MgCd2Te3 [Cc] | r2SCAN meta-GGA | crystallographic density D_x 5.03 g/cm^3 | energy relative to competing phases 2 meV atom⁻¹ | crystal binding energy relative to isolated atoms 2.51 eV per atom
Y₃Ni₆In₂ [Im3̄m] | r2SCAN meta-GGA | K_0 98 GPa